When a surface Si atom (bonded to 2 Si and 4 Ti, and to C of the adsorbate; 0.1 Å below the adsorbate-free surface's top heavy atom) beside intact adsorbed CF on clean (001)-oriented C54 TiSi<sub>2</sub> surface (0.64 nm⁻² coverage) is calculated with r2SCAN+rVV10 (remark: the thin slab distorts; the surface is metastable, as it has a lower form; at best metastable, as a reacted form is lower), the r(Si-Si) is 2.47 Å, the shortest Si–Ti bond length is 2.56 Å, the maximum Si–Ti bond length is 2.82 Å and the substrate–adsorbate bond distance d(Si–C) is 1.86 Å.
We ran harmonic transition-state theory on optB88-vdW//rev-vdW-DF2 on the cleavage of C<sub>2</sub>H<sub>2</sub>* into CHC* and H* on Al/Cu-terminated η2-CuAl(001) (setting with b shortest and a longest) (remark: the same calculation in rev-vdW-DF2 missed its lab check on barriers) and found that its log10 of the forward rate constant in s⁻¹ at 200 °C is -3.2, its log10 of the forward rate constant in s⁻¹ at 300 °C is -0.3, its log10 of the forward rate constant in s⁻¹ at 400 °C is 1.6, its common logarithm of the rate constant of the back reaction in s⁻¹ per site, at 300 °C and unit coverages is 5.5 and its log10 of the reaction probability per gas-surface collision at 300 °C is 0.0.
We ran PBEsol on the band of the C-H stretch of CH bonded to two C and Ru (5 modes per cell) at the reacting site after the step RuCp2 → Ru(C5H5)* + C5H5* on Ir(111) with 0.25 ML of O in fcc hollows, (2×2) (1.0 nm² per periodic cell) (remark: not checked against measurements; the product may have lower forms) and found that its IR intensity per cell from the dynamic dipole normal to the surface is 1.1 km/mol.
We ran HSE06 + transition-state theory with r2SCAN prefactors on hydrogen interstitial defect in a-In-Zn-O, In/Zn = 5/1 (site-averaged value) (remark: a learned potential made the glass; not checked against measurements; in r2SCAN it would probably ionise first at most sites; a larger cell would probably lower r2SCAN's barrier at some sites) and found that its log10 hopping rate [s⁻¹], easiest (lowest-E<sub>a</sub>) H hop among metals, charge -1, 100 °C is 1.5.
When an aluminum–yttrium defect pair (Al<sub>Zr</sub>–Y<sub>Hf</sub>) in HZO [No. 7] (polar orthorhombic phase, Hf and Zr in alternate (001) planes, charge -1, spin 1/2, about C1 symmetry, nucleus: Zr with 7 O at 2.02 to 2.40 Å, 2.4 Å from the atom with the most spin) is calculated with HSE06 (remark: this charge is never the stable one; the isotropic part lacks core polarization), the Zr-91 spin-dipolar hyperfine constant A<sub>dip</sub> (A∥ = A<sub>iso</sub> + 2A_dip) is -0.23 MHz.
When wz-AlN:Ca,Hf with 8.33% Ca and 8.33% Hf as percentages of all cation sites ((0001) thin film, -3% epitaxial strain, one Al<sub>40</sub>Ca<sub>4</sub>Hf<sub>4</sub>N<sub>48</sub> SQS supercell, lowest unconstrained path found for ferroelectric switching of 48 f.u.) is calculated with r2SCAN+rVV10 (remark: not checked against measurements), the transition-state energy for polarization switching, relative to the initial polar state is 89.9 meV per formula unit.
We ran r²SCAN on a single N atom inserted into amorphous TiN (average over structural realizations) (remark: not checked against measurements; a most stable site has a host atom moved to another place, and a lower one may have been missed; exchange with the host's own atoms wasn't searched, and may be easier; a learned potential made the glass) and found that its zero-point correction to the activation energy of diffusion is -0.03 eV.
We ran HSE06 on a zirconium–vacancy defect pair (Zr<sub>Hf</sub>–Va<sub>O</sub>) in monoclinic hafnium dioxide [No. 14] (charge -1, spin 1/2, on the O site with 4 Hf at a mean 2.20 Å, about C1 symmetry, nucleus: Hf with 6 O at 2.02 to 2.28 Å, 3.28 Å from the atom with the most spin) (remark: hardly checked against measurements for such a metal; the orbital term is left out, and may be large; the isotropic part lacks core polarization) and found that its A<sub>iso</sub>(¹⁷⁷Hf) is -5.08 MHz and its ¹⁷⁷Hf dipolar HFC A<sub>dip</sub> (A∥ = A<sub>iso</sub> + 2A_dip) is -2.62 MHz.
We ran PBEsol on r2SCAN geometries on beryllium replacing silicon (Be<sub>Si</sub>) in iridium monosilicide [No. 62] (element-rich limits at μ<sub>i</sub> = μ<sub>i</sub>(pure element) or where a vacancy formation energy reaches zero, other compounds neglected) (remark: not checked against measurements) and found that its defect formation energy of dissolved Be, Ir-rich chemical potentials, bulk Be reference is -0.23 eV and its defect formation energy of dissolved Be, Si-rich chemical potentials, bulk Be reference is 1.22 eV.
When cyclo[C(CH<sub>3</sub>)(NCH<sub>3</sub>)N(CH<sub>3</sub>)SiH<sub>2</sub>]* + * → cyclo[C(CH<sub>3</sub>)(NCH<sub>3</sub>)N(CH<sub>3</sub>)SiH]* + H* on Ni/Si-terminated NiSi(010), Miller indices referred to axes with b < a < c is calculated with optB88-vdW//rev-vdW-DF2 (remark: the same calculation in rev-vdW-DF2 missed its lab check; a bond is so stretched that an adsorbate may be little more than its pieces; no saddle, as the path falls straight to the products), the E<sub>a</sub> along the proposed path (from the adsorbed reactant) is 0.01 eV.
We ran PBEsol on the band of the C-C stretch of CH3 bonded to C (mixed with the symmetric N-C stretch of CH2 bonded to C and N; rock of CH3 bonded to C; the 2nd highest in wavenumber of 3 such; one mode per cell) at the reacting site after the step O-H* + SiMe3(NEt2) → O-SiMe2(NEt2)* + CH4 on hydroxylated (101) face of α-cristobalite SiO<sub>2</sub> with 4.9 OH nm⁻² present as single silanols (1.6 nm² per periodic cell) (remark: not checked against measurements; the product may have lower forms) and found that its IR intensity per cell from the dynamic dipole normal to the surface is 18 km/mol.
We ran TASK on N_O near the a-Al<sub>2</sub>O<sub>3</sub>/a-In<sub>3</sub>GaZn<sub>2</sub>O<sub>8</sub> interface (d = 6.9 Å from interface 1 into a-In<sub>3</sub>GaZn<sub>2</sub>O<sub>8</sub>, first shell 1 Ga / 1 In / 2 Zn) (remark: one site in one model; includes a wider rearrangement of the stack; not converged with the cell's size; the same calculation in HSE06 missed its lab check) and found that its effective correlation energy U_eff at charge state +2 is -0.30 eV, its effective correlation energy U_eff at charge state +1 is -0.10 eV and its effective correlation energy U_eff at charge state 0 is -0.56 eV.
We ran r²SCAN on a vacant sulfur site (Va<sub>S</sub>) in tungstenite (tungsten disulphide) [No. 194] (net magnetization 0 μB (q = 0), 1 μB (q = -1)) (remark: such values missed their lab check) and found that its emission linewidth at 0 K for hole capture by the -1 charge state is 0.09 eV.
When C on Mg's site in rutile MgF2 [P42/mnm] (with the pure elements as reservoirs) is calculated with HSE06 (remark: not checked against measurements), the E<sub>f</sub>(q = -2, E<sub>F</sub> = E<sub>VBM</sub>) is 25.82 eV.
When the recoil ejection of MgF3 from the surface of fluorinated MgO(111), with 13.1 bridging F per nm² (MgF<sub>3</sub> kicked as a unit along the outward surface normal, shared ligands included, bound by 3 Mg-O and 6 F-Mg bonds, Mg 0.96 Å below the topmost atom, 0.91 nm² supercell, T = 0 K) is calculated with RPBE on r2SCAN geometries (remark: not checked against measurements), the unrelaxed removal energy of neutral MgF<sub>3</sub> (all atoms fixed) is 12.25 eV.
When non-centrosymmetric orthorhombic Pca21 HfO<sub>2</sub> with S on 3.12% of the anion positions (cell and ions relaxed to zero stress, Hf<sub>32</sub>O<sub>62</sub>S<sub>2</sub> cell, single-domain state, 1 along the long axis, 3 along P measured from the fluorite phase) is calculated with r2SCAN+rVV10 (remark: not checked against measurements), the d<sub>33</sub> is -2.9 pm/V, the d<sub>31</sub> is -1.7 pm/V, the d<sub>32</sub> is -2.2 pm/V, the d<sub>15</sub> is -2.0 pm/V, the d<sub>24</sub> is 7.8 pm/V and the effective d33,f of a film clamped by its substrate, along c is -4.18 pm/V.
We ran ωB97M-V/SMD//B3LYP-D4 on the first transition state in the aqueous oxidation of the Si-Ge bond of Si(GeH3)(OH)F-GeH3 (a cluster model of SiGe) by HO2⁻ (3 further explicit waters, etchant at 1 mol/L, multistep oxidation; at this point: Si-O forms and 2 H transfers) and found that its bond order (Wiberg) of the Si–Ge linkage to the departing fragment is 0.91, its intrinsic atomic orbital partial charge on the central silicon atom is 1.19 e, its net atomic charge of the leaving Ge from IAO population analysis is 0.15 e and its Wiberg bond order of the Si–O bond being formed is 0.30.
We ran B3LYP-D4/C-PCM on the third transition state in the aqueous cleavage of the Ge-O bond of Ge(OH)3-OSiH3 (a cluster model of SiGe's oxide) by acid hydrolysis with H3O⁺ (1 further explicit water, etchant at 1 mol/L, associative path; at this point: Ge-O breaks and H transfer) and found that its d(Ge–O) for the bond to the leaving group is 2.722 Å and its imaginary frequency magnitude is 39 cm-1.
When Mo3Si [Pm-3n] (Cr3Si-type structure, in tension along [100], other stresses relaxed) is calculated with r²SCAN (remark: past the first instability in r2SCAN), the ΔV/V<sub>0</sub> at 35% tensile strain is 20.7 % and the ΔV/V<sub>0</sub> at 37.5% tensile strain is 22.3 %.
When a titanium interstitial defect (Ti<sub>i</sub>) in germanium (at the measured lattice, charge +1, spin 3/2, about Td symmetry, nucleus: Ge with 4 Ge at 2.44 to 2.45 Å, 4.71 Å from the atom with the most spin, mean of 12 alike) is calculated with HSE06 (remark: the isotropic part lacks core polarization), the isotropic component of the germanium-73 hyperfine tensor is -0.43 MHz and the ⁷³Ge dipolar hyperfine constant T (A∥ = a<sub>iso</sub> + 2T) is 0.04 MHz.
When the etch step HBr(g) → Br (on 3 Ta) + H (on 3 Ta) (HBr breaking its H-Br bond) on bare Ta(110) (1.23 nm² cell) is calculated with rev-vdW-DF2//r2SCAN+rVV10 (remark: not checked against measurements), the ΔE of the same dissociation (separated reactants → most stable product found, not necessarily bonded as written) is -3.62 eV.
We ran HSE06 on Tc on Ga's site in wurtzite GaN [P63mc] (charge +2, spin 1, about C3v symmetry, nucleus: Ga with 4 N at 1.94 to 1.96 Å, 5.53 Å from the atom with the most spin, mean of 3 alike) (remark: the isotropic part lacks core polarization) and found that its smallest-magnitude principal value of the ⁶⁹Ga hyperfine tensor is 0.75 MHz, its ⁶⁹Ga principal hyperfine coupling constant (second largest in magnitude) is 0.76 MHz and its ⁶⁹Ga A-tensor eigenvalue of largest magnitude is 1.18 MHz.
When an aluminum–scandium defect pair (Al<sub>Zr</sub>–Sc<sub>Zr</sub>) in monoclinic zirconium oxide [No. 14] (charge -1, spin 1/2, about C1 symmetry, nucleus: Sc with 7 O at 2.06 to 2.37 Å, part of the defect, 2.37 Å from the atom with the most spin) is calculated with PBEsol on HSE06 geometries (remark: not checked against measurements; this charge is never the stable one), the eQV_zz/h at the ⁴⁵Sc nucleus is -15.1 MHz.
We ran r2SCAN on HSE06 geometries on yttrium replacing germanium (Y<sub>Ge</sub>) in rutile germanium oxide (charge 0, spin 1/2, about Cs symmetry, nucleus: Ge with 6 O at 1.88 to 1.91 Å, 4.28 Å from the atom with the most spin, mean of 2 alike) (remark: the isotropic part lacks core polarization) and found that its isotropic component of the germanium-73 hyperfine tensor is 1.94 MHz and its ⁷³Ge dipolar hyperfine constant T (A∥ = a<sub>iso</sub> + 2T) is -0.04 MHz.
We ran TASK on r2SCAN geometries on SiGe (F-43m) with Mg on 3.12% of the Ge sites (7.3×10²⁰ cm⁻³) (ordered alloy, periodic array of neutral dopants, at the undoped r2SCAN lattice, no spin-orbit coupling) (remark: not checked against measurements; its carriers are neither clearly free nor bound) and found that its CBM energy of the doped crystal relative to the pristine CBM, after alignment at the host cores is 0.074 eV, its Bloch spectral weight of the CB edge is 96 %, its magnesium character of the conduction band edge is 0.3 % and its minority-minus-majority spin splitting of the conduction band minimum (CBM) is 0.018 eV.
When one Cs atom on substrate-free monolayer 1H-MoSe<sub>2</sub> with an isolated O_Se point defect in the top Se sublayer is calculated with rev-vdW-DF2 on r2SCAN+rVV10 geometries (remark: not checked against measurements), the permeation barrier through the sheet from the upper side, relative to the adsorption site where the atom lands is 9.92 eV and the ΔE‡ for upward passage through the sheet, relative to the landing site on the lower face is 9.31 eV.
We ran r2SCAN on r2SCAN+rVV10 geometries on a free-standing (100) film of 6 cation layers cut from β (C2/m) Ga2O3 (indexed on a 12.2 × 3.0 × 5.8 Å cell, 2×1 cell, bare, doped with 1 Al for Ga per 35 Å² cell, dopants in the second cation layer) (remark: not checked against measurements) and found that its solution energy (taking up corundum and giving off β-Ga2O3) is 0.078 eV per Al and its vacuum-level offset of the doped film minus that of the undoped film (dopant-side face relative to the opposite face) is 0.00 eV.
When a Cl atom (in Cl2MoO2; bonded to Mo; one of 2 alike) of reacted MoO2Cl2 (turned into Cl2FMoO2 (with F from the slab, on F and Sn)) on fluorinated rutile SnO2(110), with 4.7 terminal F and 4.7 bridging F per nm² (coverage 0.78 per nm²) is calculated with r2SCAN on r2SCAN+rVV10 geometries (remark: other products may be lower), the initial-state Bader charge of Cl (no core hole) is -0.43 e, the Bader atomic charge q(Cl) in the core-hole final state, hole charge counted is 0.14 e, the extra electrons in the adsorbate's Bader volumes with the core hole relative to the ground state (overestimate of charge transfer) is 0.20 and the range of initial-state Cl 2p3/2 core-level shifts among like atoms (max − min) is 0.18 eV.
We ran HSE06 ΔSCF on r2SCAN geometries on a Ga atom (neighbours O at 1.95, 1.96, 1.97, 2.11 and 2.13 Å; H at 1.61 Å; nearest metal Zn at 2.77 Å; 1.61 Å from the defect) at interstitial H (charge -1; as H on metal; nearest metals Ga at 1.6 Å, In at 2.6 Å, Ga at 2.7 Å, Zn at 2.7 Å and Ga at 2.8 Å) in amorphous indium gallium zinc oxide with an atomic ratio of In:Ga:Zn = 2:1:1 (remark: not checked against measurements; a learned potential made the glass; usually not the lowest form at this charge; without the cell's charged background, about 0.2 eV higher per unit of positive charge) and found that its Ga 2p core-level shift (CLS) from the mean Ga binding energy in the pristine film is -0.88 eV.
When the gas-phase reaction GaMe2(CH2tBu) → GaMe2 + CH2tBu is calculated with a collision-limit estimate on PBE0-D3(BJ) (remark: not checked against measurements), the log10(k∞,max/s⁻¹) at 400 °C is -2.7.
We ran r²SCAN on a Zn atom (with a share of the trapped electrons; neighbours O at 1.90 and 2.09 Å; nearest metal Zn at 2.62 Å; 1.56 Å from the defect) at an O vacancy (charge 0; the missing O was bonded to 1 Ga and 3 Zn; nearest metals Zn at 1.6 Å, Zn at 1.6 Å, Zn at 1.9 Å, Ga at 2.2 Å and Ga at 3.2 Å) in non-crystalline Ga-Zn oxide of metal composition Ga:Zn = 1:1 (remark: such values missed their lab check; a learned potential made the glass) and found that its C_Q (e²qQ/h) of ⁶⁷Zn is 35.7 MHz and its η<sub>Q</sub> is 0.80.
We ran RPBE on a single adatom of Zn at a step of type A (square microfacet) on Au(111) (remark: the same calculation in r2SCAN+rVV10 missed its lab check on metal adatoms) and found that its adsorption energy of the adatom attached to the step from the lower terrace, free-atom reference (negative = bound) is -1.171 eV.